According to DFT (PBE), CaHfO<sub>8</sub>Ta<sub>2</sub> in P2 (ε = -2.4% along [001], all other strain components zero) has an energy relative to the unstrained cell of 6.383 meV/atom and a uniaxial stress, positive in tension of -6.463 GPa.
According to DFT (LDA), VMoN2 in P-3m1 (+1.5% biaxial strain in the (0001) plane) has a density of states within about 0.2 eV of the Fermi level of 0.480 states/eV per atom and a mean Fermi velocity of 4.798 10⁵ m/s.
At the DFT (PBEsol) level, a freestanding sheet of SSeSn shows an electron affinity of 5.35 eV.
At the DFT (PBEsol) level, GeSi in Iba2 (+3.6% isotropic strain within the (001) plane) (remark: doubtful) shows a shortest distance from Si to its first shell of neighbours of 2.415 Å.
According to RPBE, Ge<sub>3</sub>Se<sub>4</sub>Sn in Cm has a volume of 26.5 Å³/atom.
At the DFT (r2SCAN) level, BaMnO3 in R3m (remark: doubtful) shows a mean electron effective mass of 3.22 m_e.
At the PBE+D3(BJ) level, S<sub>3</sub>TeTi<sub>2</sub> in P3m1 (+2% isotropic strain within the (0001) plane) shows a density of states within about 0.2 eV of the Fermi level of 0.637 states/eV per atom, an energy relative to the unstrained cell of 6.578 meV/atom and a mean in-plane stress, positive in tension of 2.606 GPa.
According to MACE-MPA-0+D3(BJ) (machine-learned potential), CaNb<sub>2</sub>O<sub>9</sub>Sr<sub>3</sub> in P-3m1 has a formation energy of -3.09 eV/atom.